Calculated properties

Ba(BF4)F (Pmn21), (010) surface
functional: band alignment in G0W0 (on r²SCAN's bands)
G0W0 ionization potential of the most stable surface: 13.21 eV
E_vac − E_CBM (G0W0, most stable face): 0.85 eV

monoclinic Ag₂Ga₂Te₃S (110) (C2)
functional: band alignment in G0W0 (on r²SCAN's bands)
G0W0 ionization potential of the most stable surface: 5.94 eV
electron affinity from one-shot GW: 4.45 eV